First-principles data

1. SiO2/Si(001) structure after nitridation, regular Si-Si bond with added F (charge +1; 1.2 Å into the Si from the interface; nearest its centre are F at 0.3 Å, Si at 1.8 Å and Si at 2.0 Å) in a stack: PBEsol on HSE06 geometries (remark: atoms' shifts narrowly missed their lab check; one small model of the interface) initial-state Si 2p binding-energy shift caused by the defect (one atom 1.8 Å from the defect's centre) 1.05 eV, initial-state Si 2p binding-energy shift caused by the defect (one atom 2.0 Å from the defect's centre) 1.08 eV, initial-state N 1s binding-energy shift caused by the defect (one atom 2.6 Å from the defect's centre) 0.48 eV, initial-state O 1s binding-energy shift caused by the defect (one atom 2.9 Å from the defect's centre, the lower in value of 2 sorts there) 0.45 eV, initial-state O 1s binding-energy shift caused by the defect (one atom 2.9 Å from the defect's centre, the higher in value of 2 sorts there) 0.57 eV, initial-state Si 2p binding-energy shift caused by the defect (mean over 2 atoms 3.0 Å from the defect's centre) 0.44 eV